[r2SCAN] ZrMnAs2 in P4/nmm: calculated electronic band gap = 0.00 eV
[r2SCAN] Y2RhIrZn in Imm2: calculated electronic band gap = 0.00 eV
[r2SCAN] Ca2LaIr2 in Immm: calculated electronic band gap = 0.00 eV
[HSE06] TlYZnS3 in Cmcm: calculated electronic band gap = 3.16 eV